Calculated properties

Formula	Space group	System	Theory	Result
MoRh18Zn10B8	#127	-	DFT (r2SCAN)	V/N 12.2 Å³/atom
BaSr2O3	#164	-	DFT (r2SCAN)	ΔH_f -2.89 eV atom⁻¹
kesterite-type copper magnesium tin sulfide(110)	-	-	DFT (r2SCAN)	surface energy per unit area 0.85 J m⁻²
Sr24W7AsO48	P-1	-	r2SCANh	calculated VBM–CBM gap 1.10 eV
Co7Ga3	#12	-	DFT (r2SCAN)	mass per unit volume 8.93 g/cm³; energy relative to competing phases 4 meV atom⁻¹; atomisation energy per atom 4.27 eV atom⁻¹; density of states at the Fermi energy 0.48 per eV per atom
L12 Zr3Al(100)	-	-	DFT (r2SCAN)	E_ad (intact H2, r2SCAN) -0.49 eV
Na2Ba6Ni	#225	-	DFT (r2SCAN)	mass per unit volume 3.18 g/cm³; energy relative to competing phases 22 meV atom⁻¹; atomisation energy per atom 2.11 eV atom⁻¹; density of states at the Fermi energy 0.80 per eV per atom
BaPd2Sb	Pnma	(100) surface	DFT (r2SCAN)	r2SCAN E_ad(CO) -1.456 eV
IrSi7O16	#5	-	hybrid DFT (HSE06)	calculated min. direct gap 3.44 eV
Ti3AgN	Cmcm	neutral N vacancy	DFT (r2SCAN)	M_tot(with vacancy) − M_tot(pristine) 0.00 μB
Y3Si5	#43	-	DFT (r2SCAN)	mass per unit volume 4.19 g/cm³; energy relative to competing phases 7 meV atom⁻¹; atomisation energy per atom 5.18 eV atom⁻¹; density of states at the Fermi energy 0.39 per eV per atom
BaNb7O9	#123	-	DFT (r2SCAN)	elongation of the equilibrium crystal shape 1; equilibrium morphology flatness 1.358; Wulff area fraction of the main facet family 52 %; Wulff-averaged surface energy 1.38 J m⁻²; formation energy of a 5 nm nanoparticle -2.354 eV atom⁻¹